First-principles data

| compound | theory | remark | Allen–Feldman (AF) thermal conductivity at T = 300 K [W/mK] | thermal diffusivity at 300 K [mm²/s] |
|---|---|---|---|---|
| non-crystalline SiAlPYOx (Si:Al:P:Y = 66:12:12:10) | r2SCAN+rVV10 | a learned potential made the glass; this method failed its lab check; its conductivities tend to be low | 0.816 | 0.458 |
| amorphous Al63Zr27Hf10 oxide | r2SCAN+rVV10 | a learned potential made the glass; this method failed its lab check; its conductivities tend to be low | 1.12 | 0.443 |